DFT results

Compound & Space group & Method & Result \\
\hline
Sr$_2$PtO$_4$ & I4$_1$/acd & DFT (r2SCAN) & electrons per atom (filled shells, Pt 5d) 7.6; band centre from the valence band top (filled shells, Pt 5d) -3.96 eV; electrons per atom (filled shells, O 2p) 5.1; band centre from the valence band top (filled shells, O 2p) -3.00 eV \\
MnFe$_2$NiN & P4/mmm & DFT (r2SCAN) & electrons per atom (filled shells, N 2p) 4.4; band centre from the Fermi level (filled shells, N 2p) -6.75 eV \\